First-principles data

According to HISS, a near-interfacial C atom occupying one Si site in a stack of SiO2 on the polar planes of 4H-SiC (1.3 Å into amorphous SiO2 from interface 1 (Si face, (0001), of 4H-SiC), site bonded to 4 O) (remark: one site in one model; shallow levels aren't counted) has a stable charge across the gap of 4H-SiC of 0.00 e.